crystal & space group & case & method & remark & solute-vacancy binding energy (positive if they attract) [eV] \\
\hline
AlNi & Pm-3m & vacancy-mediated Rh diffusion, substitutional on the Ni site, paired with V_Ni & r²SCAN & not checked against measurements & 0.03 \\
TaC & Fm-3m & Zn migration by the vacancy mechanism, on C's site, paired with a vacancy of C & optB86b-vdW on r2SCAN geometries & not checked against measurements & 0.06 \\
AlRu & Pm-3m & vacancy-mediated Fe diffusion, substitutional on the Al site, paired with V_Al & RPBE on r2SCAN geometries & not checked against measurements; the vacancy wasn't relaxed in its final electronic state & -0.02 \\
TiN & Fm-3m & vacancy-mediated Cu diffusion, substitutional on the N site, paired with V_N & RPBE on r2SCAN geometries & not checked against measurements & 0.02 \\
NiSi & Pnma & vacancy-mediated Ag diffusion, Si-substitutional, in a pair with V_Si, axes chosen so that c > a > b & RPBE on r2SCAN geometries & not checked against measurements & -0.09 \\